[DFT-PBEsol] ordered MgSi0.5Ge0.5O3 [C2/m]: mixing energy relative to MgSiO3 and MgGeO3 in the Cmcm structure = 8.461 meV atom⁻¹